Crystal & Space group & Case & Functional & Electron affinity [eV] \\
\hline
trirutile NiTa2O6 & - & (0 0 1)-oriented surface, thickness t = 9.0 Å & r²SCAN & 5.32 \\
YSeF & P63/mmc, hexagonal & (11-20)-oriented surface, thickness t = 5.9 Å & vdW-DF2 & 3.96 \\
Hg2SeTe & Pmn21 & (100) surface, 6.7 Å film & r²SCAN & 4.34 \\
alpha-ZrI2 & P21/m & sheet, 2 layers & HSE06+D3 & 3.61 \\